With ωB97M-V/SMD//B3LYP-D4, we obtain for H2O2 oxidation of the Si-Si bond in SiH3-SiH3, a cluster model of silicon, in water (stepwise oxidation mechanism, 6 additional explicit waters, etchant concentration 1 mol/L) (remark: this method missed its lab check; the change with temperature is unreliable) a maximum Gibbs energy rise from the reactants or any minimum to a later transition state at 80 °C of 138.7 kJ/mol and a decadic logarithm of the Eyring–Polanyi rate per bond in s⁻¹ at 80 °C with etchant at 1 mol dm⁻³ of -7.6. With rev-vdW-DF2, we obtain for the band of the symmetric N-C stretch of CH3 bonded to N (the lower in wavenumber of 2 such; one mode per cell) at the reacting site after the step Hf-O-H* + SiH(NMe2)3 → Hf-O-SiH(NMe2)2* + HNMe2 (earlier: HfCl4 binds at O-H and loses Cl as HCl, then H2O replaces the grafted group's Cl with OH, releasing HCl (three times)) on Q³ α-cristobalite SiO2(101) surface (4.9 SiOH nm⁻²) (simulation cell of 1.6 nm²) (remark: the product may have lower forms) a mean length of the bonds involved in the stretch of 1.478 angstrom. Calculations on one He atom in amorphous Ta3N5 with rev-vdW-DF2 on r2SCAN+rVV10 geometries (remark: not checked against measurements; a learned potential made the glass; in some cells counted from a lower form of the glass) yield an E_sol (most stable site, vs. free gas, < 0 if bound, median of 5 cells) of 0.26 eV. With r²SCAN, we obtain for a Ge vacancy near the interface of a pseudomorphic Ge layer grown on Si(001) (depth 2.2 Å in Ge (interface 1), site coordinated by 4 Ge) (remark: one site in one model; the same calculation in HSE06 missed its lab check) a thermodynamic transition level ε(-1/-2) relative to the Ge valence band maximum of 0.07 eV. With PW6B95-D3(BJ)//ωB97X-D3(BJ), we obtain for the gas-phase reaction TaClI4 + HCl → TaCl2I3 + HI (remark: the same calculation in ωB97M-V missed its lab check on activation energies) an enthalpy barrier at 298 K with respect to the free reactants on the singlet potential energy surface of 10.8 kJ/mol. Calculations on heavily doped InGaZnO4 (R3m) in which 1.4×10²¹ manganese atoms per cm³ replace 11.1% of the zinc atoms (layered Ga/Zn ordering, periodically repeated neutral impurities, r2SCAN lattice of the pure host crystal, spin-orbit coupling not included) with r²SCAN (remark: not checked against measurements) yield a folding-corrected conduction band slope dE/dk relative to the undoped band's, at the energy one electron per dopant would fill up to of 0.99, an unfolded CB spectral weight at EF assuming 1 e⁻ per dopant of 99 %, a projection of the conduction band onto Mn atoms at the Fermi energy for one electron per dopant atom of 0.8 % and a pre-doping CB weight on the replaced atom at EF for 1 e⁻ per dopant of 0.8 %. With r²SCAN, we obtain for Ca at the Σ5 (310)[001] symmetric tilt grain boundary in fcc Cu (substituting on the most open Cu site, one solute atom per 0.81 nm²) (remark: this method missed its lab check) an energy of the segregated solute minus that of the solute on a substitutional site in bulk Cu of -2.08 eV. With optB86b-vdW on r2SCAN geometries, we obtain for Co on Al's site in ScAl in Pm-3m (rich limits set by the pure elements or spontaneous vacancies, ignoring other compounds) (remark: not checked against measurements) a solution energy of Co under Sc-rich conditions, relative to bulk Co of -0.66 eV and a solution energy of Co under Al-rich conditions, relative to bulk Co of 0.30 eV. Calculations on a Ga atom (bonded to 5 O at 1.85 to 2.05 Å) in amorphous phase of In-Ga-Zn-O with 1:3:6 cation stoichiometry (defect-free, melt-quenched sample 5) with r²SCAN (remark: such values missed their lab check; a learned potential made the glass) yield a C_Q (e²qQ/h) of ⁷¹Ga of -10.5 MHz and an EFG asymmetry parameter η of 0.67. With TASK on r2SCAN+rVV10 geometries, we obtain for a shorted capacitor of polar (Pca21) Hf0.5Zr0.5O2 (001) between Ti-ended TiN(111) electrodes (8 cation planes thick, ordered alloy, rock-salt TiN strained to fit the film, single domain, polarization counted from cubic fluorite, with Si in place of all the outermost cations at its top interface, polarized toward the top interface) (remark: the same calculation in HSE06 missed its lab check; an interface reacted) an EC − EF at the interface that the polarisation points away from of 1.06 eV, an electron barrier Φe at the interface with positive bound polarization charge of 0.55 eV, a hole SBH at the interface on the tail side of the polarization vector of 4.26 eV and a hole Schottky barrier height with polarization pointing toward the interface of 4.76 eV. Calculations on the gas-phase protolysis Ta(OH)2Br3 + H2O → Ta(OH)3Br2 + HBr with transition-state theory with Eckart tunneling on ωB97M-V//ωB97X-D3(BJ) (remark: this method missed its lab check on rates; a lower saddle may exist) yield a log10(k∞/cm³ molecule⁻¹ s⁻¹) at 100 °C of -13.7, a log10(k∞/cm³ molecule⁻¹ s⁻¹) at 200 °C of -13.8, a log10(k∞/cm³ molecule⁻¹ s⁻¹) at 300 °C of -13.9 and a log10(k∞/cm³ molecule⁻¹ s⁻¹) at 400 °C of -13.9. Calculations on the reaction of aqueous HF2⁻ and NH4⁺ with Si(SiH3)(OH)2-H that breaks its Si-H bond (a cluster representing silicon) (3 extra explicit H2O, [preassociated etchant] = 1 M, associative mechanism) with ωB97M-V/SMD//B3LYP-D4 (remark: this method missed its lab check) yield an electronic energy ΔE of the prereaction complex referenced to the free reactants of -47.0 kJ/mol, an electronic energy of the Si–F bond-forming first transition state with respect to the separated reactants of -8.4 kJ/mol, an electronic energy of the adduct intermediate relative to the separated reactants of -34.6 kJ/mol, an electronic energy of the second transition state relative to the separated reactants (Si-H breaks and 2 H transfers) of 3.9 kJ/mol and an Eel(product complex) − Eel(separated reactants) of -123.4 kJ/mol. Calculations on the aqueous oxidation of the Si-H bond of SiH3-H by ClO⁻ (3 further explicit waters, etchant at 1 mol/L, multistep oxidation) with DLPNO-CCSD(T)/CBS//B3LYP-D4 plus ωB97M-V/SMD solvation (remark: this method missed its lab check) yield a relative Gibbs energy of the pre-reactive complex (25 °C, separated reactants as zero) of 39.3 kJ/mol, a G_rel of the intermediate (adduct, 25 °C, separated reactants as reference) of 53.1 kJ/mol, a ΔG‡_TS2 vs. infinitely separated reactants, H-O formation with Si-H and O-Cl scission, 25 °C of 89.4 kJ/mol and a Gibbs energy ΔG of the post-reactive complex relative to the reactants at infinite separation (25 °C) of -381.7 kJ/mol. Calculations on Hf(NMe2)4 adsorbed on Pt(111), with a quarter layer of O in fcc hollows (2×2) (coverage 0.94 × 10¹⁴ cm⁻², molecular state) with rev-vdW-DF2 (remark: partly dissociated, with a bond stretched by over 18%; at best metastable, as a reacted form is lower in r2SCAN+rVV10; a bond of the surface opens) yield a shortest Hf(adsorbate)-O(surface) bond length of 1.91 angstrom. Calculations on P63mc 4H-SiC with 2.78% Tl occupancy of the Si sublattice (1.3×10²¹ cm⁻³) (charge-neutral periodic doping, hexagonal site bonded to 4 carbon atoms, cell fixed to the undoped r2SCAN lattice, dopant site symmetry 3m, no spin-orbit interaction) with LAK on r2SCAN geometries (remark: not checked against measurements; another form is close in energy, and other methods may prefer it; the valence band edge is ill-defined) yield a theoretical centroid of the lowest minority-spin in-gap impurity band above the VBM of 0.12 eV, a theoretical minimum energy of the lowest spin-minority impurity band in the band gap, measured from the valence band maximum of -0.02 eV, a theoretical EIB,top − E_VBM for the lowest minority-spin in-gap impurity band of 0.65 eV, a lowest in-gap impurity-band occupancy (minority spin) of 82 %, a Tl weight of the lowest minority-spin impurity band in the band gap of 16 % and a projection of the lowest minority-spin in-gap impurity band onto the atoms adjacent to Tl of 34 %. Calculations on the (Ga(Al)–V(Al)) defect complex in aluminum nitride AlN (-2 charge state, S = 1/2, symmetry close to Cs) with PBEsol on HSE06 geometries yield a total net spin on aluminum atoms of 0.02 electrons, a total net spin on gallium atoms of 0.00 electrons and a total net spin on nitrogen atoms of 0.98 electrons.